First-principles data

Compound, Symmetry, System, Functional, Remark, Result
RuSn2, "I4/mcm, #140", r2SCAN structure, r2SCAN+SOC + Boltzmann transport with a constant mean free path, the same calculation in r2SCAN missed its lab check; a component's sign depends on the scattering that is assumed, "ordinary RH (B ∥ a, B → 0, 295 K) 1.74 ×10⁻¹⁰ m³/C; weak-field ordinary Hall constant at 295 K for a c-axis field (positive if hole-like) 1.38 ×10⁻¹⁰ m³/C; orientation-averaged normal Hall coefficient at 295 K (low field, negative for n-type conduction) 1.62 ×10⁻¹⁰ m³/C"
NaBi, "P4/mmm, #123", r2SCAN structure, r²SCAN, "without dispersion, so weakly bound layers or chains may lie too far apart; the lattice has imaginary phonons at 295 K in one or more functionals", "product of bulk resistivity and electron mean free path for current along a, with constant mean free path 9.48 ×10⁻¹⁶ Ω m²; product of bulk resistivity and electron mean free path for current along c, with constant mean free path 36.8 ×10⁻¹⁶ Ω m²; resistivity × mean free path (constant MFP, based on direction-averaged conductivity) 12.6 ×10⁻¹⁶ Ω m²"
the gas-phase dissociative ionization e⁻ + AlCl(NEtMe) → Al(NEtMe)⁺ + Cl + 2 e⁻, -, -, ωB97M-V//ωB97X-D3(BJ), not checked against measurements, thermochemical reaction threshold ΔE(0 K) 10.81 eV
freestanding monolayer 2H-WSe2 with NH2 at the Se site, -, -, HSE, not checked against measurements, "formation energy when neutral (from N2 gas, H2 gas and solid Se) 1.45 eV"
Zr2Al3, Fdd2, -, r2SCAN+rVV10//rev-vdW-DF2, not checked against measurements, free energy of formation at 200 °C from harmonic phonons -0.553 eV/atom; free energy of formation at 300 °C from harmonic phonons -0.547 eV/atom; free energy of formation at 400 °C from harmonic phonons -0.540 eV/atom
Zn2SiO4 in the amorphous state, -, "reaction Zn-O + H2O → Zn-OH + H-O of one molecule with one Zn-O bond, mean over 3 typical bonds", r2SCAN on r2SCAN+rVV10 geometries, the same calculation in r2SCAN+rVV10 missed its lab check on reaction energies; a learned potential made the glass; the search is unsure in glasses with a metal; many such bonds gave no path; at some sites the attacked bond doesn't fully break; at some sites it includes a lasting rearrangement of the glass, overall reaction energy from the free gas molecule and guest-free glass to the product (negative if downhill) 0.53 eV
Ni3Al, "Pm-3m, #221", "C at a vacancy trap on the Al sublattice, C next to 6 Ni, including the vacancy's formation, C taken from CH4 with release of H2, removed Al referred to the pure element", RPBE on rescaled r2SCAN geometries, "not checked against measurements; run without spin, though r2SCAN would give the crystal moments", energy of solution ΔE_sol (ZPE not included) 4.45 eV; heat of solution with the ZPE correction calculated in r2SCAN 3.93 eV
gaseous CoCp(CO), -, name: carbonyl(cyclopentadienyl)cobalt, ωB97M-V//ωB97X-D3(BJ), -, spin multiplicity of the ground state 3
Y3Rh2Si3, "Cmcm, #63", "r2SCAN structure, axes a < b < c", GGA-PBEsol, -, "product of bulk resistivity and electron mean free path for current along a, with constant mean free path 19.9 ×10⁻¹⁶ Ω m²; ρ₀λ product along b (constant mean free path approximation) 29.9 ×10⁻¹⁶ Ω m²; product of bulk resistivity and electron mean free path for current along c, with constant mean free path 34.1 ×10⁻¹⁶ Ω m²; resistivity × mean free path (constant MFP, based on direction-averaged conductivity) 26.5 ×10⁻¹⁶ Ω m²"
gaseous In(NMe2)2(OH), -, -, PBE0-D3(BJ), -, "dipole moment of the molecule, μ 2.03 D; ε_HOMO -5.82 eV; theoretical H-L gap 4.70 eV; ZPE correction to the electronic energy 459.9 kJ/mol; standard entropy S° at 298 K 485 J/(mol K); harmonic IR peak position of the most intense band 2959 1/cm"
gas-phase ion-pair formation e⁻ + Ni(C2Me2)(CO)3 → Ni(CO)3⁻ + MeC≡CMe⁺ + e⁻, -, C2Me2: 2-butyne, B2GP-PLYP-D3(BJ)//ωB97X-D3(BJ), not checked against measurements; the double hybrid and the other functionals disagree; spin-contaminated, thermochemical reaction threshold ΔE(0 K) 9.51 eV
5-layer stack of BN in Ab Ba Cb Ba Ab stacking, -, "sites lettered from the bottom, anions in capitals", optB86b-vdW, not checked against measurements, theoretical band gap 4.2 eV
N on O's site in amorphous In-Ga oxide (In:Ga = 1:1), -, "charge 0, with N bonded to Ga at 1.99 Å, Ga at 2.03 Å, In at 2.15 Å", r²SCAN, a learned potential made the glass, net atomic charge of that N from Bader analysis -1.16 e
D022 Al3Ta, "I4/mmm, #139", "(100) top surface, current along [010], single crystal with fully diffuse surfaces, D022 structure", r2SCAN + a Boltzmann size-effect model, not checked against measurements; its bulk resistivity comes from a calculation that missed its lab check, thin-film resistivity at 295 K and 5 nm thickness 92.1 μΩ cm; thin-film resistivity at 295 K and 10 nm thickness 61.5 μΩ cm; thin-film resistivity at 295 K and 20 nm thickness 43.7 μΩ cm
MgO, "Fm-3m, #225", "C incorporated on the O sublattice, charge 0, spin 1, about D3d symmetry", DD-PBE0 on HSE06 geometries, -, sum of C atomic spin populations 1.46 electrons; sum of Mg atomic spin populations 0.27 electrons; sum of O atomic spin populations 0.27 electrons
C, Fd-3m, "In on C's site, charge -1, no free-carrier scattering, 1e20 defects/cm³, 300 K, relaxation-time approximation", PBEsol (partly with r2SCAN force constants) + T-matrix and Boltzmann transport, "the same calculation in r2SCAN missed its lab check on dopants that give free carriers; from a small supercell, whose images affect the defect strongly", ν at 50% cumulative κL 12 THz; mean free path below which phonons carry 50% of the heat 120 nm
"e + SnF4(pyridine) → SnF3(pyridine) + F⁻ (dissociative attachment, gas phase)", -, py: pyridine, PBE0-D3(BJ)//ωB97X-D3(BJ), not checked against measurements, thermochemical reaction threshold ΔE(0 K) 1.42 eV
PtI2⁺ formation from gas-phase PtI3 (e⁻ + PtI3 → PtI2⁺ + I + 2e⁻), -, -, CCSD(T)//ωB97X-D3(BJ), "not checked against measurements; includes a large, rough spin-orbit shift", thermochemical reaction threshold ΔE(0 K) 10.49 eV
α-quartz SiO2, P3221, "N on O's site next to N on O's site, charge -1, spin 1/2, about C1 symmetry, nucleus: Si with 1 N at 1.63 Å and 3 O at 1.64 to 1.65 Å, 3.56 Å from the atom with the most spin", r2SCAN on HSE06 geometries, "HSE06, which gave the structure, may spread the hole too far; the isotropic part lacks core polarization", ²⁹Si a_iso 14.9 MHz; ²⁹Si anisotropic hyperfine parameter b (with A∥ = a + 2b) -2.08 MHz
amorphous InGaZnO4 (cooled at 270 K/ps), -, "O atom (bonded to 1 In and 3 Zn; 2.73 Å from the defect) at an O vacancy holding one H (charge +1; as H on metal; the missing O was bonded to 1 In and 3 Zn; nearest metals Zn at 1.9 Å, Zn at 1.9 Å, Zn at 2.3 Å, In at 2.4 Å and Ga at 3.6 Å)", HSE06 on r2SCAN geometries, such values missed their lab check; a learned potential made the glass, ¹⁷O quadrupolar coupling constant C_Q 3.45 MHz
"dissociative electron ionisation of an isolated WO2F molecule giving neutral WOF, O⁺ and 2 outgoing electrons", -, -, ωB97M-V//ωB97X-D3(BJ), not checked against measurements, thermochemical reaction threshold ΔE(0 K) 20.82 eV
gas-phase dissociative electron attachment e⁻ + ZrCp(OH) → ZrCp + OH⁻, -, -, PBE0-D3(BJ)//ωB97X-D3(BJ), not checked against measurements; a ground state's spin is unsure, thermochemical reaction threshold ΔE(0 K) 3.87 eV
Ni2Si, "Pnma, #62", "O(i) migration, at the highest saddle for diffusion in three dimensions, O next to 1 Si and 2 Ni", r²SCAN, -, d_min(O-Si) 1.64 Å; d_min(O-Ni) 1.87 Å; O offset from the nearest ideal Si position 1.31 Å; jump length of O 1.90 Å
reaction RuCl(OH)⁺(g) → Ru(OH)⁺(g) + Cl(g), -, -, ωB97M-V//ωB97X-D3(BJ), not checked against measurements, E_diss at 0 K 2.62 eV
BPSG with an atomic ratio B:P:Si = 3:2:14 (modeled as Si28B6P4O75), -, "reaction P-O + NH3 → P-NH2 + H-O of one molecule with one P-O bond, at one 1.58 Å bond picked for a low transition state and for a low product, with the attacked P bonded to 4 O, and the leaving O to 1 P and 1 Si at an angle of 122° to the bond", rev-vdW-DF2 on r2SCAN+rVV10 geometries, "barely checked against measurements; the glass is a bond-switching model; probably about 0.2 eV too low, to judge by coupled cluster on molecules", reaction barrier measured from the free molecule and the empty glass 0.79 eV
β-Si3N4, -, "interstitial N, charge 0, spin 1/2, about Cs symmetry", PBEsol on HSE06 geometries, -, sum of N atomic spin populations 0.92 electrons; sum of Si atomic spin populations 0.08 electrons
c-Si, -, "Zn-N pair (Zn(Si)–N(Si)), charge 0, spin 1/2, about Cs symmetry, nucleus: Zn with 3 Si at 2.39 to 2.48 Å and 1 N at 2.40 Å, part of the defect, 2.48 Å from the atom with the most spin", HSE, -, CQ(⁶⁷Zn) -32.7 MHz; asymmetry parameter of the electric-field-gradient (EFG) tensor 0.47; atomic spin population (Voronoi partitioning) 0.124 electrons; PAW-sphere s spin population of the atom -0.004 electrons; p-orbital spin population in the atom's PAW sphere 0.056 electrons; d-projected spin magnetization within the atom's PAW sphere 0.009 electrons
aqueous-phase ligand substitution step [Pt(H2O)4]²⁺ + NH2OH ⇄ [Pt(NH2OH)(H2O)3]²⁺ + H2O, -, "ligand, in any protonation state: hydroxylamine", ωB97M-V/SMD//B3LYP-D4 with 12 explicit outer waters, this method missed its lab check; the method's mean absolute error on like measurements is 1.8 log units, log10 of the association constant at 25 °C 11.6; standard molar Gibbs energy of reaction at 25 °C -66.1 kJ/mol
HfCl4 on GaAs(100) (2×2) with As dimers each bearing a single H, -, "coverage 0.78 per nm², intact", r2SCAN+rVV10, not checked against measurements, "energy of adsorption, negative when adsorption is favorable -0.90 eV"
wurtzite GaN, P63mc, "Pb on Ga's site, with the pure elements as reservoirs", rev-vdW-DF2 with HSE06 band edges, not checked against measurements, defect formation energy at mid-gap 3.67 eV; ground-state defect charge for EF − EV = Eg/2 1 e
adsorbed GeH4 on clean AlN(10-10), -, "coverage 1.08 per nm², reacted: split into GeH3 (on N) and H (on Al), 1 Ge-H bond opened", ωB97M-V//r2SCAN+rVV10, not checked against measurements; other products may be lower, reactive adsorption energy from the gas (negative if exothermic) -2.06 eV
clean monoclinic HfO2(-111) slab, -, "C atom (bonded to 2 H, C and Al; C-C 1.54 Å, C-Al 2.00 Å) of intact adsorbed AlEt3, coverage 0.76 per nm²", PBEsol ΔSCF on r2SCAN+rVV10 geometries, "its lab check passed, but had no case like this", "C 1s BE (vs. E_vac of the adsorbate-free surface, one-point calibration to experiment) 288.67 eV"